the aqueous conversion of [Ta(C3H6NO3)(OH)4] (octahedral, singlet, ligand bound by 1 alcohol O and 1 carboxyl O, protonated at amine N) to [Ta(C3H5NO3)(OH)3] (octahedral, singlet, ligand bound by 1 alcohol O, 1 amine N and 1 carboxyl O) (balanced by liquid water; ligand, in any protonation state: L-serinate) was studied in PBE0-D3(BJ)/SMD//B3LYP-D4 with no outer waters (remark: not checked against measurements), where its standard free energy change ΔG° at 25 °C equals -10.4 kJ mol⁻¹.
the aqueous conversion of [InCl3(OH)(H2O)2]⁻ (distorted octahedral, singlet) to [InCl3(OH)(H2O)]⁻ (trigonal bipyramidal, singlet) (balanced by liquid water) was studied in ωB97M-V/SMD//B3LYP-D4 with no outer waters (remark: not checked against measurements), where its standard free energy change ΔG° at 25 °C equals -9.3 kJ mol⁻¹.
the aqueous conversion of [Pb(HPO4)(H2O)3] (distorted pyramidal, with the ion at the apex, singlet, ligand bound by 1 phosphoryl O, protonated at phosphoryl O) to [Pb(HPO4)(H2O)2] (trigonal pyramidal, singlet, ligand bound by 1 phosphoryl O, protonated at phosphoryl O) (balanced by liquid water; ligand, in any protonation state: phosphate) was studied in PBE0-D3(BJ)/SMD//B3LYP-D4 with no outer waters (remark: not checked against measurements), where its standard free energy change ΔG° at 25 °C equals -8.8 kJ mol⁻¹.
Within ωB97M-V/SMD//B3LYP-D4 with 12 explicit outer waters and a learned potential's vibrations, the aqueous conversion of [Hf(NH2O)(OH)3(H2O)2] (pentagonal bipyramidal, singlet, ligand bound by 1 O on N and 1 amine N) to [Hf(NH2OH)(OH)4(H2O)] (octahedral, singlet, ligand bound by 1 O on N, protonated at amine N) (balanced by liquid water; ligand, in any protonation state: hydroxylamine) (remark: not checked against measurements; unsure by about 10 kJ/mol) is found to have a standard free energy change ΔG° at 25 °C of 35.0 kJ mol⁻¹.
Within ωB97M-V/SMD//B3LYP-D4 with no outer waters, the aqueous conversion of [CeF4(OH)(H2O)]²⁻ (octahedral, doublet) to [CeF4(OH)]²⁻ (trigonal bipyramidal, doublet) (balanced by liquid water) (remark: not checked against measurements) is found to have a standard free energy change ΔG° at 25 °C of -2.3 kJ mol⁻¹.
Within PBE0-D3(BJ)/SMD//B3LYP-D4 with no outer waters, the aqueous conversion of [CeF4(H2O)4] (dodecahedral, singlet) to [CeF4(H2O)2] (octahedral, singlet) (H₂O(l) used to balance the equation) (remark: not checked against measurements) is found to have a standard free energy change ΔG° at 25 °C of -21.2 kJ mol⁻¹.
the aqueous conversion of [CeCl2(H2O)6]²⁺ (square antiprismatic, singlet) to [CeCl2(H2O)6]²⁺ (dodecahedral, singlet) was studied in ωB97M-V/SMD//B3LYP-D4 with 12 explicit outer waters and a learned potential's vibrations (remark: not checked against measurements; unsure by about 10 kJ/mol), where its standard free energy change ΔG° at 25 °C equals 12.0 kJ mol⁻¹.
Within LC-ωPBE-D3(BJ)/SMD//B3LYP-D4 with no outer waters, the aqueous conversion of [In(C3H4N2)2(H2O)4]³⁺ (octahedral, singlet, ligand bound by 2 ring N, protonated at ring N ×2) to [In(C3H4N2)2(H2O)5]³⁺ (pentagonal bipyramidal, singlet, ligand bound by 2 ring N, protonated at ring N ×2) (balanced by liquid water; ligand, in any protonation state: pyrazole) (remark: not checked against measurements) is found to have a standard free energy change ΔG° at 25 °C of 21.7 kJ mol⁻¹.
the aqueous conversion of [MoO3F2(H2O)]²⁻ (distorted octahedral, singlet) to [MoO3F2]²⁻ (trigonal bipyramidal, singlet) (H₂O(l) used to balance the equation) was studied in PBE0-D3(BJ)/SMD//B3LYP-D4 with no outer waters (remark: not checked against measurements), where its standard free energy change ΔG° at 25 °C equals -16.6 kJ mol⁻¹.
the aqueous conversion of [Zn(C8H4O4)(H2O)5] (octahedral, singlet, ligand bound by 1 carboxyl O) to [Zn(C8H4O4)(H2O)3] (trigonal bipyramidal, singlet, ligand bound by 2 carboxyl O) (balanced by liquid water; ligand, in any protonation state: phthalate) was studied in ωB97M-V/SMD//B3LYP-D4 with no outer waters (remark: not checked against measurements), where its standard free energy change ΔG° at 25 °C equals 2.0 kJ mol⁻¹.
the aqueous conversion of [Fe(CN)2(H2O)4]⁺ (octahedral, sextet, ligand bound by 2 C) to [Fe(CN)(HCN)(OH)(H2O)3]⁺ (octahedral, sextet, ligand bound by 1 C and 1 N, protonated at C) (balanced by liquid water; ligand, in any protonation state: cyanide) was studied in PBE0-D3(BJ)/SMD//B3LYP-D4 with no outer waters (remark: not checked against measurements), where its standard free energy change ΔG° at 25 °C equals -6.3 kJ mol⁻¹.
Within LC-ωPBE-D3(BJ)/SMD//B3LYP-D4 with no outer waters, the aqueous conversion of [Hf(C3H2O4)(H2O)6]²⁺ (square antiprismatic, singlet, ligand bound by 2 carboxyl O) to [Hf(C3H3O4)(OH)(H2O)5]²⁺ (dodecahedral, singlet, ligand bound by 2 carboxyl O, protonated at carboxyl O) (balanced by liquid water; ligand, in any protonation state: malonate) (remark: not checked against measurements) is found to have a standard free energy change ΔG° at 25 °C of 11.8 kJ mol⁻¹.
the aqueous conversion of [Zn(C2H5O7P2)(H2O)4]⁻ (octahedral, singlet, ligand bound by 2 phosphoryl O, protonated at alcohol O and phosphoryl O) to [Zn(C2H5O7P2)(H2O)2]⁻ (tetrahedral, singlet, ligand bound by 2 phosphoryl O, protonated at alcohol O and phosphoryl O) (balanced by liquid water; ligand, in any protonation state: 1-hydroxyethane-1,1-diphosphonate) was studied in LC-ωPBE-D3(BJ)/SMD//B3LYP-D4 with no outer waters (remark: not checked against measurements), where its standard free energy change ΔG° at 25 °C equals -6.4 kJ mol⁻¹.
the aqueous conversion of [Hf(OH)(H2O)7]³⁺ (dodecahedral, singlet) to [Hf(OH)(H2O)6]³⁺ (pentagonal bipyramidal, singlet) (H₂O(l) used to balance the equation) was studied in ωB97M-V/SMD//B3LYP-D4 with no outer waters (remark: not checked against measurements), where its standard free energy change ΔG° at 25 °C equals 5.6 kJ mol⁻¹.
the aqueous conversion of [Ge(HPO4)(OH)4]²⁻ (trigonal bipyramidal, singlet, ligand bound by 1 phosphoryl O, protonated at phosphoryl O) to [Ge(PO4)(OH)3]²⁻ (trigonal bipyramidal, singlet, ligand bound by 2 phosphoryl O) (balanced by liquid water; ligand, in any protonation state: phosphate) was studied in PBE0-D3(BJ)/SMD//B3LYP-D4 with no outer waters (remark: not checked against measurements), where its standard free energy change ΔG° at 25 °C equals 5.7 kJ mol⁻¹.
Within r2SCAN-D4/SMD//B3LYP-D4 with no outer waters, the aqueous conversion of [Pb(C6H4N3)(H2O)5]⁺ (roughly pentagonal pyramidal, singlet, ligand bound by 1 ring N) to [Pb(C6H4N3)(H2O)3]⁺ (seesaw, singlet, ligand bound by 1 ring N) (balanced by liquid water; ligand, in any protonation state: benzotriazole) (remark: not checked against measurements) is found to have a standard free energy change ΔG° at 25 °C of -10.6 kJ mol⁻¹.
the aqueous conversion of [CeF3(H2O)5]⁺ (dodecahedral, singlet) to [CeF3(H2O)4]⁺ (pentagonal bipyramidal, singlet) (H₂O(l) used to balance the equation) was studied in LC-ωPBE-D3(BJ)/SMD//B3LYP-D4 with no outer waters (remark: not checked against measurements), where its standard free energy change ΔG° at 25 °C equals -7.8 kJ mol⁻¹.
the aqueous conversion of [Cu(C5H8NO2)(H2O)] (distorted T-shaped, singlet, ligand bound by 1 amine N and 1 carboxyl O) to [Cu(C5H8NO2)(H2O)2] (seesaw, singlet, ligand bound by 1 amine N and 1 carboxyl O) (balanced by liquid water; ligand, in any protonation state: L-prolinate) was studied in ωB97M-V/SMD//B3LYP-D4 with no outer waters (remark: not checked against measurements), where its standard free energy change ΔG° at 25 °C equals 14.6 kJ mol⁻¹.
the aqueous conversion of [FeF4(H2O)2]⁻ (octahedral, sextet) to [FeF4(H2O)]⁻ (trigonal bipyramidal, sextet) (H₂O(l) used to balance the equation) was studied in PBE0-D3(BJ)/SMD//B3LYP-D4 with no outer waters (remark: not checked against measurements), where its standard free energy change ΔG° at 25 °C equals -4.5 kJ mol⁻¹.
the aqueous conversion of [Zn(C6H4O2)(H2O)4] (octahedral, singlet, ligand bound by 2 phenolic O) to [Zn(C6H5O2)(OH)(H2O)2] (trigonal bipyramidal, singlet, ligand bound by 1 phenolic O and 1 phenolic OH, protonated at coordinated phenolic O) (balanced by liquid water; ligand, in any protonation state: catecholate) was studied in ωB97M-V/SMD//B3LYP-D4 with no outer waters (remark: not checked against measurements), where its standard free energy change ΔG° at 25 °C equals 4.1 kJ mol⁻¹.
the aqueous conversion of [Si(C6H5O3)(OH)4]⁻ (trigonal bipyramidal, singlet, ligand bound by 1 phenolic O) to [SiO(C6H5O3)(OH)2]⁻ (tetrahedral, singlet, ligand bound by 1 phenolic O) (balanced by liquid water; ligand, in any protonation state: maltolate) was studied in LC-ωPBE-D3(BJ)/SMD//B3LYP-D4 with no outer waters (remark: not checked against measurements), where its standard free energy change ΔG° at 25 °C equals 1.0 kJ mol⁻¹.
Within ωB97M-V/SMD//B3LYP-D4 with no outer waters, the aqueous conversion of [Zr(C6H5O7)(OH)(H2O)4] (square antiprismatic, singlet, ligand bound by 1 alcohol O and 2 carboxyl O, protonated at carboxyl O) to [Zr(C6H5O7)(OH)(H2O)3] (capped octahedral, singlet, ligand bound by 1 alcohol O and 2 carboxyl O, protonated at carboxyl O) (balanced by liquid water; ligand, in any protonation state: citrate) (remark: not checked against measurements) is found to have a standard free energy change ΔG° at 25 °C of -1.0 kJ mol⁻¹.
the aqueous conversion of [CdCl3(H2O)3]⁻ (distorted octahedral, singlet) to [CdCl3(H2O)2]⁻ (trigonal bipyramidal, singlet) (balanced by liquid water) was studied in ωB97M-V/SMD//B3LYP-D4 with no outer waters (remark: not checked against measurements), where its standard free energy change ΔG° at 25 °C equals -15.6 kJ mol⁻¹.
Within r2SCAN-D4/SMD//B3LYP-D4 with no outer waters, the aqueous conversion of [B(C4H4O6)(OH)] (trigonal planar, singlet, ligand bound by 2 alcohol O, protonated at carboxyl O ×2) to [B(C4H5O6)(OH)2] (trigonal planar, singlet, ligand bound by 1 alcohol O, protonated at alcohol O and carboxyl O ×2) (balanced by liquid water; ligand, in any protonation state: L-tartrate) (remark: not checked against measurements) is found to have a standard free energy change ΔG° at 25 °C of 4.8 kJ mol⁻¹.
Within r2SCAN-D4/SMD//B3LYP-D4 with no outer waters, the aqueous conversion of [Ga(C2H3O2)(H2O)5]²⁺ (octahedral, singlet, ligand bound by 1 carboxyl O) to [Ga(C2H3O2)(H2O)4]²⁺ (octahedral, singlet, ligand bound by 2 carboxyl O) (balanced by liquid water; ligand, in any protonation state: acetate) (remark: not checked against measurements) is found to have a standard free energy change ΔG° at 25 °C of 18.6 kJ mol⁻¹.
the aqueous conversion of [CoCl3(H2O)3]⁻ (distorted octahedral, quartet) to [CoCl3(H2O)2]⁻ (trigonal bipyramidal, quartet) (balanced by liquid water) was studied in ωB97M-V/SMD//B3LYP-D4 with no outer waters (remark: not checked against measurements), where its standard free energy change ΔG° at 25 °C equals 4.8 kJ mol⁻¹.
the aqueous conversion of [Zn(C6H5N3)(H2O)5]²⁺ (octahedral, singlet, ligand bound by 1 ring N, protonated at ring N) to [Zn(C6H5N3)(H2O)4]²⁺ (trigonal bipyramidal, singlet, ligand bound by 1 ring N, protonated at ring N) (balanced by liquid water; ligand, in any protonation state: benzotriazole) was studied in ωB97M-V/SMD//B3LYP-D4 with no outer waters (remark: not checked against measurements), where its standard free energy change ΔG° at 25 °C equals 11.6 kJ mol⁻¹.
Within r2SCAN-D4/SMD//B3LYP-D4 with no outer waters, the aqueous conversion of [Hf(HPO4)(OH)2(H2O)3] (pentagonal bipyramidal, singlet, ligand bound by 2 phosphoryl O, protonated at phosphoryl O) to [Hf(H2PO4)(OH)3(H2O)2] (octahedral, singlet, ligand bound by 1 phosphoryl O, protonated at phosphoryl O ×2) (balanced by liquid water; ligand, in any protonation state: phosphate) (remark: not checked against measurements) is found to have a standard free energy change ΔG° at 25 °C of -1.9 kJ mol⁻¹.
the aqueous conversion of [Pb(C2H4NO2)(H2O)3]⁺ (roughly square pyramidal, singlet, ligand bound by 1 amine N and 1 carboxyl O) to [Pb(C2H4NO2)(H2O)2]⁺ (seesaw, singlet, ligand bound by 1 amine N and 1 carboxyl O) (balanced by liquid water; ligand, in any protonation state: glycinate) was studied in LC-ωPBE-D3(BJ)/SMD//B3LYP-D4 with no outer waters (remark: not checked against measurements), where its standard free energy change ΔG° at 25 °C equals -10.1 kJ mol⁻¹.
Within ωB97M-V/SMD//B3LYP-D4 with no outer waters, the aqueous conversion of [CoF(H2O)5]²⁺ (octahedral, singlet) to [CoF(H2O)5]²⁺ (octahedral, quintet) (remark: not checked against measurements) is found to have a standard free energy change ΔG° at 25 °C of 19.2 kJ mol⁻¹.
Within LC-ωPBE-D3(BJ)/SMD//B3LYP-D4 with no outer waters, the aqueous conversion of [YCl(OH)(H2O)6]⁺ (dodecahedral, singlet) to [YCl(OH)(H2O)4]⁺ (octahedral, singlet) (H₂O(l) used to balance the equation) (remark: not checked against measurements) is found to have a standard free energy change ΔG° at 25 °C of -6.2 kJ mol⁻¹.
the aqueous conversion of [WOCl(OH)2(H2O)2] (distorted octahedral, doublet) to [WOCl(OH)2(H2O)] (square pyramidal, doublet) (balanced by liquid water) was studied in LC-ωPBE-D3(BJ)/SMD//B3LYP-D4 with no outer waters (remark: not checked against measurements), where its standard free energy change ΔG° at 25 °C equals 5.9 kJ mol⁻¹.